First-principles data

We ran transition-state theory on rev-vdW-DF2//r2SCAN+rVV10 on (ethylcyclopentadienyl)(pyrrolyl)ruthenium adsorbed on a full inhibitor layer of acetylacetone (enol) (bound by Hacac → C5H7O2* + ½ H2; 3.4 per nm²), less one molecule per cell, on pristine TiN(100) (1.78 nm² periodic slab model) (remark: not checked against measurements; with estimated vibrations) and found that its log10 of the rate constant of molecular desorption in s⁻¹ (150 °C) is 12.4.
When HfCl4 adsorbed on a full inhibitor layer of dichlorodimethylsilane (bound by SiMe2Cl2 + H* → SiC2H6Cl* + HCl; 3.3 per nm²), less one molecule per cell, on amorphous HfO2 with 6.7 OH per nm² (1.19 nm² cell) is calculated with r2SCAN+rVV10 (remark: one patch of a glass that a learned potential made), the shortest distance from the molecule's Hf to an inhibitor's Cl is 2.72 Å, the shortest distance from the molecule's Cl to the surface's Hf is 2.71 Å, the shortest distance from the molecule's Hf to the surface's O is 2.10 Å, the height of the precursor's Hf above the undisturbed layer's top heavy atom is 0.0 Å and the net Bader charge of the adsorbed molecule is -0.09 e.
We ran r2SCAN+rVV10 on the reaction Ru(EtCp)2 → Ru(EtCp)* + EtCp* (Ru(EtCp)2 = bis(ethylcyclopentadienyl)ruthenium) at a full inhibitor layer of aniline (bound by aniline → C6H6N* + ½ H2; 2.7 per nm²) on bare W(110) (1.48 nm² cell) (remark: not checked against measurements; a structure isn't fully relaxed; from a constrained structure, not a true saddle) and found that its transition-state energy (relative to the separated reactants) is 4.06 eV, its activation barrier (from the adsorbed state) is 5.09 eV and its shift of the transition-state energy by the inhibitor (inhibited less uninhibited surface, each at its best site) is 7.47 eV.
When dicobalt hexacarbonyl tert-butylacetylene adsorbed on a full inhibitor layer of aniline (bound by aniline → C6H6N* + ½ H2; 1.9 per nm²), less one molecule per cell, on pristine Ru(0001) (1.57 nm² periodic slab model) is calculated with transition-state theory on optB88-vdW//r2SCAN+rVV10 (remark: not checked against measurements; with estimated vibrations), the Arrhenius activation energy of molecular desorption (250 °C) is 6.26 eV, the log10 of the rate constant of molecular desorption in s⁻¹ (150 °C) is -52.0, the log10 of the rate constant of molecular desorption in s⁻¹ (250 °C) is -37.7 and the log10 of the rate constant of molecular desorption in s⁻¹ (350 °C) is -28.0.
When tetrakis(ethylmethylamido)hafnium adsorbed on α-cristobalite SiO2(101) with 4.9 single silanols per nm² (1.63 nm² cell) is calculated with transition-state theory on HSE06-D3(BJ)//r2SCAN+rVV10 (remark: not checked against measurements), the Arrhenius activation energy of molecular desorption (250 °C) is 1.16 eV, the log10 of the rate constant of molecular desorption in s⁻¹ (150 °C) is 6.3, the log10 of the rate constant of molecular desorption in s⁻¹ (250 °C) is 8.9, the log10 of the rate constant of molecular desorption in s⁻¹ (350 °C) is 10.7 and the log10 of the rate constant of molecular desorption in s⁻¹ (450 °C) is 12.0.
When the reaction Ru(PhEt)(Et-chd) → Ru(PhEt)* + Et-chd (Ru(PhEt)(Et-chd) = (1-ethyl-1,4-cyclohexadiene)(ethylbenzene)ruthenium) on bare amorphous Al$_{2}$O$_{3}$ substrate (in-plane cell area 1.11 nm², pressure of the gas 10 Pa) is calculated with transition-state theory on r2SCAN+rVV10 (remark: this method missed its lab check on sticking probabilities; a higher saddle may lie on the way; a lower path may exist; crowded by its periodic images; includes a rearrangement of the surface; one patch of a glass that a learned potential made; the saddle may be that of another motion), the log10 of the net rate per site in s⁻¹, ignoring competing reactions (150 °C) is -6.8, the log10 of the net rate per site in s⁻¹, ignoring competing reactions (250 °C) is -2.5, the log10 of the net rate per site in s⁻¹, ignoring competing reactions (350 °C) is -1.2 and the log10 of the net rate per site in s⁻¹, ignoring competing reactions (450 °C) is -0.9.
We ran transition-state theory on HSE06-D3(BJ)//r2SCAN+rVV10 on the reaction N-H* + Ru(EtCp)2 → N-Ru(EtCp)* + EtCpH (Ru(EtCp)2 = bis(ethylcyclopentadienyl)ruthenium) on (0001) face of beta-Si$_{3}$N$_{4}$ carrying 6.0 silicon-hydrogen bonds and 6.0 NH groups per square nanometre (in-plane cell area 1.50 nm², pressure of the gas 10 Pa) (remark: r2SCAN+rVV10 missed its lab check on sticking probabilities; other bonds change too; with estimated vibrations) and found that its log10 of the net rate per site in s⁻¹, ignoring competing reactions (150 °C) is -29.0, its log10 of the net rate per site in s⁻¹, ignoring competing reactions (250 °C) is -23.7, its log10 of the net rate per site in s⁻¹, ignoring competing reactions (350 °C) is -20.0 and its log10 of the net rate per site in s⁻¹, ignoring competing reactions (450 °C) is -17.3.
When the initial uptake of dimethylbis(methylcyclopentadienyl)hafnium with no inhibitor on uncovered Cu(111) compared with OH/NH-terminated β-Si$_{3}$N$_{4}$(0001) (6.0 and 6.0 per nm² respectively) (P$_{prec}$ = 10 Pa) is calculated with transition-state theory on r2SCAN+rVV10 (no better than guessing on published processes) (remark: this method missed its lab check on sticking probabilities; first steps on ideal surfaces, not a film's selectivity; the limits are for a further step that takes 1 s or no time; the slab has a lower form; this approach missed its lab check on selectivity; uptake on Cu(111) may be too high), the lower limit of log10 of the uptake rate on Cu(111) over that on hydroxylated Si3N4 (150 °C) is -2.0, the lower limit of log10 of the uptake rate on Cu(111) over that on hydroxylated Si3N4 (250 °C) is -1.4, the lower limit of log10 of the uptake rate on Cu(111) over that on hydroxylated Si3N4 (350 °C) is -1.0, the upper limit of log10 of the uptake rate on Cu(111) over that on hydroxylated Si3N4 (150 °C) is 2.6, the upper limit of log10 of the uptake rate on Cu(111) over that on hydroxylated Si3N4 (250 °C) is 1.1 and the upper limit of log10 of the uptake rate on Cu(111) over that on hydroxylated Si3N4 (350 °C) is 0.8.
We ran transition-state theory on optB88-vdW//r2SCAN+rVV10 on the reaction C12H28NSi* + H2O → SiMe2(nOct)(NMe2) + OH* at a full inhibitor layer of (dimethylamino)dimethyl(octyl)silane (bound by SiMe2(nOct)(NMe2) → SiC12H28N* + ½ H2; 1.3 per nm²) on bare Cu(111) (1.48 nm² cell, gas at 10 Pa) (remark: r2SCAN+rVV10 missed its lab check on layers' densities and losses) and found that its Arrhenius activation energy of desorption of the gaseous product (250 °C) is 1.85 eV and its log10 of the rate constant of desorption of the gaseous product in s⁻¹ (250 °C) is 1.8.
When the reaction Mo(NtBu)2(NMe2)2 → C12H29MoN4* + H* (by C-H scission; Mo(NtBu)2(NMe2)2 = bis(tert-butylimido)bis(dimethylamido)molybdenum) on pristine Co(0001) (in-plane cell area 1.47 nm², pressure of the gas 10 Pa) is calculated with transition-state theory on r2SCAN+rVV10 (remark: this method missed its lab check on sticking probabilities; assumes that the H is carried off; with estimated vibrations), the log10 of the net rate per site in s⁻¹, ignoring competing reactions (150 °C) is 4.1, the log10 of the net rate per site in s⁻¹, ignoring competing reactions (250 °C) is 4.1, the log10 of the net rate per site in s⁻¹, ignoring competing reactions (350 °C) is 4.1 and the log10 of the net rate per site in s⁻¹, ignoring competing reactions (450 °C) is 4.0.
We ran optB88-vdW//r2SCAN+rVV10 on the reaction [C6H5N]H* + Si(NCO)4 → [C6H5N]Si(NCO)3* + HNCO at a full inhibitor layer of aniline (bound by aniline → C6H6N* + ½ H2; 2.6 per nm²) on pristine Mo(110) (1.54 nm² periodic slab model) (remark: not checked against measurements) and found that its reaction energy (from the separated reactants to the adsorbed products) is 0.24 eV and its reaction energy (from the separated reactants to the separated products) is 0.05 eV.
We ran HSE06-D3(BJ)//r2SCAN+rVV10 on the reaction O-[C6H11]* + Hf(NMe2)4 → O-Hf(NMe2)3* + [C6H11]NMe2 (Hf(NMe2)4 = tetrakis(dimethylamido)hafnium) at a full inhibitor layer of 3-hexyne (bound by hexyne + H* → C6H11*; 2.7 per nm²), less one molecule per cell, on amorphous MoO3 with 4.1 OH per nm² (a model of molybdenum's native oxide) (1.46 nm² cell) (remark: not checked against measurements; from a constrained structure, not a true saddle; its electronic state is in doubt; one patch of a glass that a learned potential made) and found that its transition-state energy (relative to the separated reactants) is -0.14 eV and its activation barrier (from the adsorbed state) is 0.77 eV.
When the reaction [C5H14NSi]* + Hf(NMe2)4 → NMe2* + [C5H14NSi]Hf(NMe2)3* (Hf(NMe2)4 = tetrakis(dimethylamido)hafnium) at a full inhibitor layer of (dimethylamino)trimethylsilane (bound by SiMe3(NMe2) → SiC5H14N* + ½ H2; 1.9 per nm²) on bare TaN(100), cubic phase, distorted (1.54 nm² periodic slab model) is calculated with r2SCAN+rVV10 (remark: not checked against measurements; from a constrained structure, not a true saddle; its electronic state is in doubt; the ideal slab's distortion is peculiar to this cell; the true top may be higher), the transition-state energy (relative to the separated reactants) is 1.68 eV and the activation barrier (from the adsorbed state) is 2.66 eV.
When the reaction O-H* + Ru(EtCp)2 → O-Ru(EtCp)* + EtCpH (Ru(EtCp)2 = bis(ethylcyclopentadienyl)ruthenium) at a full inhibitor layer of (dimethylamino)trimethylsilane (bound by SiMe3(NMe2) + H* → SiC3H9* + C2H7N; 2.8 per nm²), less one molecule per cell, on wurtzite CoO(0001) with 5.7 bridging OH per nm² (a model of native cobalt oxide) (1.40 nm² periodic slab model) is calculated with r2SCAN+rVV10, the Bader charge of the reacting H atom at the transition state is 0.41 e, the Bader charge of the reacting Ru atom at the transition state is 0.86 e and the Bader charge of the reacting C atom at the transition state is -0.20 e.
We ran HSE06-D3(BJ)//r2SCAN+rVV10 on Ge2H6 adsorbed on (110)-oriented silicon terminated with one hydrogen per topmost surface atom (1.25 nm² periodic slab model) (remark: not checked against measurements) and found that its molecular adsorption energy (negative if bound) is -0.37 eV.
We ran r2SCAN+rVV10 on H2 adsorbed on amorphous WO3 with 4.1 OH per nm² (a model of tungsten's native oxide), carrying the product of O-H* + Ru(acac)2(CO)2 → O-Ru(acac)(CO)2* + Hacac (1.46 nm² periodic slab model) (remark: one patch of a glass that a learned potential made; the precursor's own reaction is doubtful) and found that its shortest distance from the molecule's H to the surface's H is 2.00 Å and its net Bader charge of the adsorbed molecule is 0.01 e.